Calculated properties

According to r2SCAN meta-GGA, magnesium atom replacing aluminum at the Σ3 [1-10](111) symmetric tilt grain boundary in NiAl of CsCl type (most stable site, one solute atom per 0.57 nm²) has a nearest Ni neighbor distance of the Mg solute of 2.65 angstrom, a nearest Al neighbor distance of the Mg solute of 2.93 angstrom, a Mg solute charge from Bader analysis of 1.60 e and a Mg solute Voronoi volume of 14.5 Å3.
According to r2SCAN molecular dynamics, the O recoil in Si<sub>2</sub>N<sub>2</sub>O (sinoite structure, axes c < b < a, bonded to 2 Si, 200-atom cell at 0 K, kicked about 3° off [010], 74° from pointing at a bonded neighbour, on a line that passes 1.6 Å from the Si atom 0.4 Å ahead, one trajectory after a recoil of 18.8 eV) has a PKA displacement at t = 2.99 fs of 0.45 angstrom, a PKA displacement at t = 3.74 fs of 0.56 angstrom, a PKA displacement at t = 6 fs of 0.88 angstrom, a PKA displacement at t = 8.33 fs of 1.20 angstrom, a PKA displacement at t = 12.53 fs of 1.70 angstrom and a PKA displacement at t = 18.79 fs of 2.27 angstrom.
According to DD-PBE0 on HSE06 geometries, the Ga–Al complex (Ga<sub>Si</sub>–Al<sub>Si</sub>) in α-quartz SiO<sub>2</sub> (charge -1, spin 1/2, about C1 symmetry, nucleus: Si with 4 O at 1.58 to 1.62 Å, 3.91 Å from the atom with the most spin) has an integrated spin magnetization in the atom's Voronoi volume of 0.000 electrons.
According to LAK on r2SCAN geometries, an In atom (bonded to 6 O; 3.68 Å from the defect) at an O vacancy holding one H (charge +1; as H on metal; the missing O was bonded to 2 In and 1 Ga; nearest metals In at 2.0 Å, Ga at 2.0 Å, In at 2.1 Å, Ga at 3.2 Å and Zn at 3.6 Å) in amorphous indium gallium zinc oxide with an atomic ratio of In:Ga:Zn = 2:1:2 (remark: such values missed their lab check, which had only other elements; a learned potential made the glass; includes a lasting rearrangement of the glass) has a quadrupole coupling constant C_Q of ¹¹⁵In of -296 MHz.
According to r2SCAN+rVV10, a single Sb adatom on Re(0001) has a d<sub>TS</sub>(ad–Re), shortest, lowest-barrier hop of 2.64 angstrom, a height above the topmost atom of the clean surface at the saddle point of the lowest-barrier hop of 2.23 angstrom, a Bader partial charge at the lowest-barrier hop's transition state of 0.01 e and a magnitude of the adatom's Hirshfeld magnetic moment (spin only) at the easiest hop's transition state of 0.00 μ_B.
According to optB86b-vdW on r2SCAN geometries, interstitial Cr in NiSi2 (Fm-3m) (remark: not checked against measurements) has a heat of solution of Cr from bulk chromium of -0.03 eV.
At the RPBE on r2SCAN geometries level, one impact of a neutral 25 eV Xe atom on fluorinated monoclinic HfO2(-111), with 18.3 F per nm² (incident along the normal, on a line that passes 1.14 Å from F 1.0 Å above the top and 1.30 Å from Hf 0.5 Å below the top, slab at 0 K) (remark: not checked against measurements; one trajectory, not a mean; too near zero to tell its sign) shows a lasting change in total energy on going from the undisturbed target and free incident particle to the relaxed target plus any departed particles at rest of -0.17 eV.
According to r2SCAN meta-GGA, cubic Pd (No. 225) (in shear on (111) along [-1-12], other stresses relaxed) (remark: a lower, probably false magnetic state was set aside; past the first instability in r2SCAN) has a relative change in shear-plane spacing at 10.5% shear strain of 1.3 %, a relative change in shear-plane spacing at 14% shear strain of 2.4 %, a relative change in shear-plane spacing at 17.5% shear strain of 3.8 %, a relative change in shear-plane spacing at 21% shear strain of 5.2 %, a relative change in shear-plane spacing at 21.9% shear strain of 5.6 % and a relative change in shear-plane spacing at 22.8% shear strain of 6.0 %.
At the RPBE//r2SCAN+rVV10 level, germanium (111), monolayer hydrogen-terminated (one H per top Ge atom), after 2.4 H per nm² are replaced by fluorine (1.25 nm² cell) (remark: r2SCAN+rVV10 missed its lab check on level shifts) shows a vacuum-level shift ΔE<sub>vac</sub> from the unmodified surface, with the slab-interior potential as reference of 0.86 eV.
At the transition-state theory on RPBE with r2SCAN+rVV10's prefactor level, one Sb adatom at the triangular-microfaceted B step of the Cu(111) surface (remark: the same calculation in r2SCAN+rVV10 missed its lab check on barriers) shows a single-path hop rate of a step-attached adatom along the step foot at 25 °C of 2.6e+06 s⁻¹, a single-path hop rate of a step-attached adatom along the step foot at 100 °C of 3.9e+07 s⁻¹, a single-path hop rate of a step-attached adatom along the step foot at 250 °C of 8.3e+08 s⁻¹ and a single-path hop rate of a step-attached adatom along the step foot at 400 °C of 4.6e+09 s⁻¹.
At the PW6B95-D3(BJ)//ωB97X-D3(BJ) level, gaseous Ru(CH3CH(CH3)O)F4 shows a doublet–quartet energy difference E(doublet) − E(quartet) of 35.3 kJ/mol.
At the optB88-vdW//rev-vdW-DF2 level, the reaction Ni(EtCp)2* → Ni(cyclo[C(CHCH3)CHCHCHCH])(EtCp)* + H* on Al-terminated Ni2Al3(10-11) (remark: the same calculation in rev-vdW-DF2 missed its lab check) shows an activation barrier relative to the adsorbed reactant of 1.08 eV and a TS energy vs. gas-phase reactant of -1.11 eV.
According to HSE06 hybrid DFT, interstitial In near the interface of amorphous SiO<sub>2</sub> on amorphous InGaZnO<sub>4</sub> (model 2) (0.6 Å into the amorphous SiO2 from interface 1, bonded to 6 O at charge +3, bonded to 6 O at charge +1) (remark: one site in one model; a metastable level; this method missed its lab check; includes rebonding) has an optical (vertical) transition level ε<sub>opt</sub>(+2→+1) with respect to the valence band maximum of amorphous InGaZnO<sub>4</sub> of 2.87 eV, an E<sub>relax</sub> after vertical transition (+2 → +1) of 1.14 eV and a mass-weighted structural difference between the equilibrium geometries in charge states +2 and +1 of 10.4 amu^½ Å.
According to RPBE ΔSCF on r2SCAN+rVV10 geometries, a C atom (bonded to H, 2 C and Zr; one of 5 alike) of intact adsorbed ZrCp(NMe2)3 on Mo(110), with half a layer of O in threefold hollows (2×1) (coverage 0.89 per nm²) (remark: not checked against measurements; at best metastable, as a reacted form is lower; a charge-transfer final state, so the main line may lie higher) has a core-level C 1s binding-energy shift (relative to C bonded to H, 2 C and Zr in gaseous ZrCp(NMe2)3, after adding the adsorbate-free surface's work function) of 0.01 eV.
According to LAK on r2SCAN geometries, a Ga atom (bonded to 4 O; to 5 O without the defect; 2.20 Å from the defect) at an O vacancy holding one H (charge -1; as H on metal; the missing O was bonded to 1 In, 2 Ga and 1 Zn; nearest metals Ga at 1.8 Å, Ga at 2.2 Å, In at 2.5 Å, Ga at 3.0 Å and Zn at 3.2 Å) in amorphous indium gallium zinc oxide with an atomic ratio of In:Ga:Zn = 3:2:1 (remark: such values missed their lab check; a learned potential made the glass; it may ionize in a larger cell; metals trap two of the electrons, and in HSE06 such forms are almost never as stable as charge +1; includes a lasting rearrangement of the glass) has a ⁷¹Ga quadrupole coupling constant (C_Q) of 25.0 MHz.
At the DFT (PBEsol) level, the band of the Ir-O stretch of O bonded to Ir and Mo (one mode per cell) at the reacting site after the step MoOCl4 → MoOCl3* + Cl* on pristine Ir(111) (1.0 nm² cell) (remark: the product may have lower forms) shows a d<sub>avg</sub> of the bonds involved in the stretching mode of 2.048 angstrom.
At the DFT-LDA level, Hf<sub>0.5</sub>Zr<sub>0.5</sub>O<sub>2</sub> with the monoclinic P21/c structure, C incorporated on 1.56% of anion sites, O-site vacancies (1.56%) providing charge compensation (stress-free, one quasi-random Hf16Zr16CO62 cell) (remark: not checked against measurements) shows a direction-averaged optical permittivity of 5.27.
According to r2SCAN+rVV10, a Si dangling bond with three O back-bonds near the nitrided SiO<sub>2</sub>/Si<sub>0.75</sub>Ge<sub>0.25</sub>(110) interface, with the Si<sub>0.75</sub>Ge<sub>0.25</sub> strained to Si (6.1 Å into the amorphous SiO2 from interface 1, total charge 0, reaction: Si• + HF → Si-F + H) (remark: one path at one site in one model; the released atom ends up bonded, not free; not checked against measurements) has an activation energy for the reverse reaction, E<sub>a</sub>,r of 2.60 eV.
According to r2SCAN meta-GGA, an O atom (bonded to 3 Ga; 2.61 Å from the defect) (the higher in shift of 2 such) at an O vacancy holding two H (charge +2; as one H on metal and a hydroxyl; the missing O was bonded to 3 Ga; nearest metals Ga at 1.9 Å, Ga at 2.0 Å, Ga at 2.1 Å, Zn at 3.0 Å and Ga at 3.1 Å) in amorphous Ga-Zn oxide (Ga:Zn = 5:1) (remark: not checked against measurements; a learned potential made the glass; without the cell's charged background, about 0.2 eV higher per unit of positive charge; with the core hole its sign may differ) has an initial-state chemical shift of the O 1s binding energy from its mean in the defect-free film of 0.42 eV and an initial-state O 1s core-level shift (CLS) from the same atom's binding energy in the pristine structure of 0.21 eV.
According to r2SCAN-D4//ωB97X-D3(BJ), the gas-phase dissociative electron attachment e⁻ + VCl3(NEt2) → VCl2(NEt2) + Cl⁻ (remark: not checked against measurements; a structure keeps a stray imaginary mode) has a thermochemical threshold E<sub>th</sub>(0 K) of 0.17 eV.
According to r2SCAN on r2SCAN+rVV10 geometries, a C atom (bonded to 2 H, N and C) of intact adsorbed HNEtMe on bare TiN(100) (coverage 0.86 per nm²) (remark: the hole is probably overscreened in this small cell) has a Bader charge on core-ionised C, counting the hole's positive charge of -0.79 e and an adsorbate Bader electron gain in the core-hole state (overstates charge transfer) of 0.59.
According to DD-PBE0 on HSE06 geometries, the vacancy–F complex (Vac<sub>O</sub>–F<sub>O</sub>) in hexagonal La<sub>2</sub>O<sub>3</sub> (No. 164) (charge -1, spin 1, on the O site with 6 La at a mean 2.73 Å and the O site with 4 La at a mean 2.39 Å, about Cs symmetry, nucleus: La with 7 O at 2.36 to 2.78 Å, 5.37 Å from the atom with the most spin, mean of 2 alike) (remark: hardly checked against measurements for such a metal; the orbital term is left out, and may be large; the isotropic part lacks core polarization) has an isotropic hyperfine constant a<sub>iso</sub> of ¹³⁹La of -7.42 MHz and an anisotropic ¹³⁹La hyperfine coupling constant b (A∥ = a + 2b) of 0.67 MHz.
At the LAK with a full core hole on r2SCAN geometries level, an O atom (neighbours Ga at 1.83 Å (which has 5 O), Ga at 1.93 Å (5 O), In at 2.16 Å (6 O)) in amorphous In-Ga mixed oxide with a molar In-to-Ga ratio of 1:2 (defect-free, quenched sample 6, 1 eV broadening, energy scale calibrated to ZnO's measured peak) (remark: not checked against measurements; a learned potential made the glass) shows a maximum cross-section σ<sub>max</sub> of the 1st of 4 O K-edge absorption peaks of 1.09 Mb, an O K-edge absorption cross section at the 2nd of 4 peaks of 1.01 Mb, a photoabsorption cross-section σ at the 3rd of 4 O K-edge peaks of 0.76 Mb and a cross section at the 4th of 4 maxima in the O K-edge XANES of 0.44 Mb.
According to rev-vdW-DF2, CO2 adsorbed on Si-terminated HfSi(210) (axes b < c < a) has a d(O_ads–Hf_surf), shortest of 2.18 angstrom, a d(C_ads–Hf_surf), shortest of 2.29 angstrom and a largest O-C bond length inside the adsorbate of 1.27 angstrom.
According to r2SCAN+rVV10, a free-standing (111) film of 4 cation layers cut from brookite (Pbca) TiO2 (indexed on a 9.2 × 5.4 × 5.1 Å cell, with 4 H2O taken up on each face per 74 Å² cell) (remark: the same calculation in HSE06 missed its lab check; sensitive to the arrangement of H; the k-mesh can miss a band edge) has an ionization energy from the bulk VBM averaged over both surfaces of 6.69 eV.
At the rev-vdW-DF2 level, subsurface interstitial N under the stepped Ru(10-15) surface (1.0 N atoms/nm², most stable site up to 2.15 Å deep) (remark: this method missed its lab check on pure metals) shows a nitrogen absorption energy (gas reference: NH<sub>3</sub> minus 3/2 H<sub>2</sub>, negative for exothermic uptake) of 1.15 eV and a relative energy vs. surface N of 1.66 eV.
At the optB88-vdW//rev-vdW-DF2 level, MoO2Cl2 adsorbed on Si-terminated Mo3Si(110) precovered with 7.4 CH3 per nm² (1.35 nm² cell) (remark: the same calculation in rev-vdW-DF2 missed its lab check on clean surfaces; the surface itself rearranges; the layer rearranges into a higher form than its reference, and a lower one may exist; the layer has a lower arrangement that the search missed) shows a ΔE<sub>ads</sub> (negative for stable adsorption) of -1.28 eV.
According to HSE06 on r2SCAN geometries, a Zn atom (bonded to 4 O; 3.58 Å from the defect) at interstitial H (charge -1; as H on metal; nearest metals In at 1.9 Å, In at 2.0 Å, Zn at 2.7 Å, In at 3.2 Å and In at 3.4 Å) in amorphous In-Zn mixed oxide with a molar In-to-Zn ratio of 5:1 (remark: such values missed their lab check; a learned potential made the glass; usually not the lowest form at this charge) has a zinc-67 quadrupolar coupling C_Q of 30.2 MHz.
At the r2SCAN+rVV10 level, the etch step (*Si)2(*SiF)GeF + HF(g) → (*Si)2GeF2 + *SiHF (HF breaking the Ge-Si dimer bond) on Si<sub>0.5</sub>Ge<sub>0.5</sub>(100)-(2×1), with one F on each dimer atom (at a site where one Ge atom starts bonded to F at 1.74, Si at 2.40, Si at 2.41, Si at 2.46 Å, 1.22 nm² cell) (remark: this method missed its lab check on barriers; one random arrangement of the alloy) shows an activation energy E<sub>a</sub>, referenced to the adsorbed state of 1.69 eV.
At the r2SCAN meta-GGA level, an excess Ni atom in non-crystalline SnO<sub>2</sub> (charge +3, mean over cells) (remark: a learned potential made the glass; a saddle is unconfirmed) shows a Q<sub>Bader</sub>(Ni) at the saddle point of the migration path of 1.33 e, a saddle-point net spin moment for migration of 1 μ_B, a d<sub>NN</sub>(Ni) at the migration transition state of 1.81 angstrom and a saddle-point strain energy of the amorphous network during migration of 4.54 eV.
At the HSE06 + one-dimensional multiphonon theory level, an Ag-for-Si substitution (Ag<sub>Si</sub>) in 3C-SiC (No. 216) (net spin 3 μB at charge 0 and 2 μB at charge -1) (remark: the spin is unsure; other routes probably dominate; such values missed their lab check badly, and real capture can be far faster) shows a hole capture cross-section σ<sub>p</sub> at room temperature via direct multiphonon emission, defect charge q = -1 before capture of 1.9e-22 cm², a hole capture cross-section σ<sub>p</sub> at 150 K via direct multiphonon emission, defect charge q = -1 before capture of 2e-22 cm², a hole capture cross-section σ<sub>p</sub> at 450 K via direct multiphonon emission, defect charge q = -1 before capture of 3.8e-22 cm², a nonradiative hole capture coefficient at room temperature, direct multiphonon emission, for a centre initially in charge state -1 of 1.7e-15 cm³/s and a thermal activation energy of σ<sub>p</sub> near 300 K, hole capture by the defect in charge state -1 of 0.02 eV.
At the LAK on r2SCAN geometries level, an O atom (neighbours Ga at 1.81 Å (which has 4 O), In at 2.16 Å (6 O), In at 2.26 Å (6 O); 3.22 Å from the defect) at an O vacancy with one H 3.5 Å away (charge 0; as H on metal; the missing O was bonded to 1 In, 1 Ga and 2 Zn; the metals nearest to the vacant site are Zn at 1.6 Å, Ga at 2.1 Å, Zn at 2.2 Å, Zn at 2.2 Å and Zn at 3.6 Å) in InGaZnO<sub>4</sub> with an amorphous structure (remark: a learned potential made the glass; this form is never the stable one in HSE06) shows a local s spin magnetization inside the PAW sphere of 0.002 electrons and a spin-up minus spin-down p occupancy of the atom's PAW sphere of 0.054 electrons.